DFT results

Crystal; System; Theory; Remark; Result
wurtzite GaN with 12.5% Zn and 4.17% Mo on the cation sublattice; zero stress, one Ga40Zn6Mo2N48 special quasirandom structure (SQS), single-domain; DFT-LDA; "the same calculation in r2SCAN+rVV10 missed its lab check; the gap is narrow, which makes responses unsure"; "piezoelectric strain constant d33 3.5 pm/V; piezoelectric strain constant d31 -1.8 pm/V; piezoelectric strain constant d15 -3.1 pm/V; effective d33,f of a film clamped by its substrate, along c 2.51 pm/V"
vacancy-compensated Ca-doped Pca2₁ Hf0.5Zr0.5O2, Ca on 9.38% of cation sites and vacancies on 4.69% of O sites; 0 GPa, Zr15Hf14Ca3O61 quasirandom supercell, single configuration, single domain, 1-axis on the long axis, 3-axis on the polarization vector as defined from cubic fluorite; r2SCAN+rVV10; "not checked against measurements; a more distorted form of the stress-free polar phase is lower; uncertain, as one strain is very soft"; "piezoelectric strain constant d33 -1.7 pm/V; piezoelectric strain constant d31 21.3 pm/V; piezoelectric strain constant d32 -18.4 pm/V; piezoelectric strain constant d15 5.1 pm/V; piezoelectric strain constant d24 9.0 pm/V"
wurtzite ZnO with 4.17% of the anions replaced by Se; no external stress, supercell composition Zn48O46Se2, one polar domain; r²SCAN; the same calculation in r2SCAN+rVV10 missed its lab check; "piezoelectric strain constant d33 11.1 pm/V; piezoelectric strain constant d31 -5.5 pm/V; piezoelectric strain constant d15 -12.7 pm/V; effective d33,f of a film clamped by its substrate, along c 5.67 pm/V"
wurtzite Al0.67Sc0.33N doped with 12.5% La on the cation sites; zero stress, one Al26Sc16La6N48 special quasirandom structure (SQS), single-domain; r²SCAN; the same calculation in r2SCAN+rVV10 missed its lab check; "piezoelectric strain constant d33 18.9 pm/V; piezoelectric strain constant d31 -7.9 pm/V; piezoelectric strain constant d15 -5.0 pm/V; effective d33,f of a film clamped by its substrate, along c 10.22 pm/V"